First-principles data

Compound & Space group & System & experimental value & Functional & Remark & Result \\
\hline
θ-Al$_2$O$_3$ & C2/m, monoclinic & vacancy–hydrogen complex (V$_\text{O}$–H$_\text{i}$), O site with CN = 3, q = -1, Cs defect geometry & - & HSE06 at r2SCAN's lattice & - & mean H–Al distance (defect H to 2 Al neighbours) 1.600 Å \\
Ru(cyclo[C(CH(CH3)2)CHCHC(CH2)CHCH])(chd) adsorbed on Ru(0001) & - & chd: 1,3-cyclohexadiene & - & rev-vdW-DF2 & - & shortest ruthenium-ruthenium bond from adsorbate to surface 2.31 Å; nearest-neighbour C_ads–Ru_surf distance 2.13 Å; nearest-neighbour H_ads–Ru_surf distance 1.99 Å; length of the longest Ru-C bond within the adsorbed species 2.30 Å; d$_{max}$(C-C) within the adsorbate 1.54 Å \\
adsorbate-free Cu (111) facet & - & surface Cu atom (bonded to 9 Cu, and to 2 O and Ru of the adsorbate; 0.2 Å below the adsorbate-free surface's top heavy atom) beside the adsorbed product of the step RuO4 → RuO3* + O*, coverage 1.14 × 10¹⁴ cm⁻² & - & r2SCAN+rVV10 & the product may have lower forms & lower end of the Cu–Cu bond-length range 2.36 Å; longest Cu-Cu bond distance 2.65 Å; shortest surface–adsorbate Cu–O distance 2.14 Å; largest Cu(surface)–O(adsorbate) bond distance 2.19 Å; distance from surface Cu to the bonded Ru atom of the adsorbate 2.56 Å \\
2-butyne adsorbed on α-cristobalite SiO2(101) with 4.9 single silanols per nm² & - & associative (non-dissociative) adsorption at 0.61 nm⁻² & - & rev-vdW-DF2//r2SCAN+rVV10 & the same calculation in r2SCAN+rVV10 missed its lab check & binding energy to the surface (negative if bound) -0.53 eV \\
Si & Fd$\bar{3}$m, cubic & (110) cleavage with Ge replacing Si atoms at the fracture plane, 1.19 Ge atoms/nm² (1 per 4 primitive surface cells), charge-neutral supercell, cleaved between atomic layers 1.92 Å apart & - & DFT-r2SCAN & on a k-mesh that may miss the band edges & calculated band-gap energy at an unrelaxed cleavage opening of 0.25 Å 0.74 eV; calculated band-gap energy at an unrelaxed cleavage opening of 0.45 Å 0.68 eV; calculated band-gap energy at an unrelaxed cleavage opening of 0.65 Å 0.54 eV; calculated band-gap energy at an unrelaxed cleavage opening of 0.72 Å 0.48 eV; calculated band-gap energy at an unrelaxed cleavage opening of 0.9 Å 0.31 eV; calculated band-gap energy at an unrelaxed cleavage opening of 1.4 Å 0.00 eV \\
amorphous In-Ga-Zn oxide (In:Ga:Zn = 2:3:1) & - & In atom (neighbours O at 2.10, 2.15, 2.20, 2.21, 2.21 and 2.31 Å; nearest metal Ga at 2.88 Å; 4.53 Å from the defect) at an O vacancy (charge +1; the missing O was bonded to 2 In and 1 Ga; nearest metals Ga at 1.6 Å, In at 2.5 Å, In at 2.6 Å, Zn at 2.9 Å and Ga at 2.9 Å) & - & DFT-r2SCAN & a learned potential made the glass; this form is never the stable one in HSE06 & local s spin magnetization inside the PAW sphere 0.003 electrons; p-electron spin moment of the atom within its PAW sphere 0.001 electrons; l = 2 spin population in the atom's PAW augmentation sphere 0.000 electrons \\
amorphous HfO$_2$ with 6.7×10¹⁴ OH/cm² & - & reaction Hf(NMe2)4 → HfC8H24N4(H)* (in which the surface's O-H bond parts, with what it took from the surface in brackets; Hf(NMe2)4 = tetrakis(dimethylamido)hafnium) at a full inhibitor layer of butylamine (bound by BuNH2 + OH* → C4H10N* + H2O; 4.2 per nm²), less one molecule per cell,, 10 Pa gas pressure, 1.19 nm² cell & - & transition-state theory on HSE06-D3(BJ)//r2SCAN+rVV10 & not checked against measurements; from a constrained structure, not a true saddle; one patch of a glass that a learned potential made; the top may be a constrained point on the way into the layer; with estimated vibrations & lg(k/s⁻¹) for the reaction starting from the adsorbed state, 250 °C -1.2 \\
N_O in low-density a-InGaZnO$_4$ (4.75 g/cm³) & - & in place of an O atom that was bonded to Ga at 1.83 and 1.85 Å and Zn at 1.90 Å, Fermi level at the bottom of the conduction band, with 1/2 N$_2$ and 1/2 O$_2$ as references & - & DFT-HSE06 & a learned potential made the glass; not checked against measurements, and a related check on crystals missed; one site in one model; includes a lasting rearrangement of the glass & defect formation energy, q = +1 6.15 eV \\
one N atom replacing one O atom in amorphous Ga-Zn oxide (Ga:Zn atomic ratio 2:1) & - & at the oxygen site whose three bonds to gallium measured 1.86, 1.92 and 2.02 Å before defect formation & - & DD-PBE0 & a learned potential made the glass; not checked against measurements, and a related check on crystals missed; one site in one model & ΔE for filling V_O with ½N$_2$ (q = 0 → -1, E$_F$ = E$_{CBM}$, negative if favorable) -1.55 eV; ΔE for filling V_O with ½N$_2$ (q = +2 → -1, E$_F$ = E$_{CBM}$, negative if favorable) -3.01 eV \\
elementary step CH$_2$CO* + O* → CHCO* + OH* on Ir(111) & - & - & - & rev-vdW-DF2 & - & d$_{TS}$(C-H), breaking bond 1.38 Å; r(H···O) of the newly forming bond in the transition structure 1.23 Å; absolute value of the transition-state imaginary frequency, frozen slab 1402 cm^-1; Bader charge on the adsorbate in the transition state (net) -0.80 e; ΔE$_{ZPE}$‡ for the forward reaction -0.17 eV \\
heavily nitrogen-doped 3C-SiC (F-43m, doping concentration 1.5×10²¹ cm⁻³, 3.12% C-site substitution) & - & periodic dopants in charge state q = 0, undoped lattice parameters from r2SCAN & - & DFT-r2SCAN & the same calculation in HSE06 missed its lab check & relative shift in the optical (conductivity) effective mass caused by the spin–orbit interaction (undoped host, rigid-band model, matched electron concentration) 0.0 % \\
amorphous In-Ga-Zn oxide (In:Ga:Zn = 2:1:2) & - & O atom (bonded to 2 Ga and 2 Zn; 2.47 Å from the defect) at interstitial H (charge +1; as a hydroxyl; nearest metals Ga at 2.3 Å, Zn at 2.5 Å, In at 2.5 Å, Ga at 2.6 Å and Zn at 2.9 Å) & - & DFT-r2SCAN & such values missed their lab check; a learned potential made the glass & ¹⁷O NMR quadrupolar coupling parameter C_Q 2.54 MHz; asymmetry η$_Q$ of the quadrupole coupling tensor 0.82 \\
distorted, bare (100) slab of cubic TaN & - & Mo atom (bonded to 6 F, and to N of the surface) of intact adsorbed MoF6, coverage 0.65 × 10¹⁴ cm⁻² & - & PBEsol ΔSCF on r2SCAN+rVV10 geometries & not checked against measurements; the thin slab distorts; the surface is metastable, as it has a lower form; the slab is probably too thin, so it may be 0.4 eV off; at best metastable, as a reacted form is lower; less sure for a transition metal in a compound & Mo 3d5/2 CLS relative to Mo coordinated to 6 F in an isolated MoF$_6$ molecule, with the pre-adsorption surface work function added -9.46 eV \\
adsorbate-free Rh (111) facet & - & As atom (bonded to 3 Rh of the surface) of reacted AsH3 (split into As (on Rh) and 3 × H (on Rh)), coverage 1.01 × 10¹⁴ cm⁻² & - & PBEsol ΔSCF on r2SCAN+rVV10 geometries & its lab check passed, but had no case like this; its calibration, in a metal, may not carry over; other products may be lower & As 3d5/2 core-electron binding energy (CEBE) from E$_F$ on a scale anchored to one measured line 40.64 eV \\
unsupported defect-free hexagonal BL SiO$_2$ carrying a single krypton atom & - & in its well within the opening & - & r2SCAN+rVV10 & - & perpendicular distance to the sheet mid-plane 0.00 Å; Bader charge q on the Kr atom 0.01 e; nearest-neighbor distance from guest Kr to sheet O 3.12 Å; nearest-neighbor distance from guest Kr to sheet Si 3.45 Å; aperture widening (avg. in-plane shift of nearest atoms away from guest) 0.03 Å; max. atomic displacement (sheet) 0.08 Å \\
1T-PtSe$_2$-monolayer-supported Ru3 cluster & - & unreacted on the surface & - & DFT-PBEsol & the same calculation in r2SCAN+rVV10 missed its lab check; rests on an intact structure that is metastable against reacting with the surface; the flat form isn't level & energy of the heaped or upright form less the flat-lying form 0.10 eV \\
Si$_2$N$_2$O & Cmc2$_1$, orthorhombic & diffusion of interstitial chlorine, path: the lowest for long-range travel along one line, charge -1 & - & DFT-r2SCAN & not checked against measurements & barrier height for migration 0.61 eV; activation volume for migration (positive when the barrier increases with pressure) 2.2 Å^3; strain derivative of the migration barrier for biaxial strain in the (001) plane (tensile positive) -108 meV/%; strain coefficient of the migration energy under uniaxial tension along [100] -22 meV/% \\
ZrAl$_3$ & I4/mmm, tetragonal & (1 0 3) surface, outer planes as cut: Al/Zr/Al/Zr at depths of 0.0/0.4/0.8/1.3 Å, axes: 4.0 × 4.0 × 17.3 Å & ZrAl3 (phase not stated): work function 3.31 eV (1400 K, approximate) & RPBE//rev-vdW-DF2 & not checked against measurements & electron work function 3.77 eV \\
SiC & P6$_3$mc, hexagonal & Te substituting for Si at the (0001) single Shockley-type stacking fault, (3,1) in Zhdanov notation,, 4H structure, Zhdanov indices listed towards the silicon face, 0 charge state, its cubic site in the unfaulted crystal taken as zero & - & PBEsol on rescaled r2SCAN geometries (VASP) & not checked against measurements; a lower structure may be missing & site energy at 0.9 Å from the fault center toward the anion face (cubic stacking) -0.189 eV; site energy at 1.6 Å from the fault center toward the cation face (hexagonal stacking) -0.105 eV \\